DFT results

Pt3S2Se4 in C2/m / PBE+D3(BJ) / lattice parameter a 11.54 Å / length of lattice vector b 3.700 Å / unit cell dimension c 8.033 Å